DFT results

HSE06 hybrid DFT predicts that Ba2Sr2Zn3F14 (P3) (remark: doubtful: it includes the strain energy of another functional's geometry) has an energy of mixing from Sr4Zn3F14 and Ba4Zn3F14 in the P-62m structure of 3.318 meV/atom.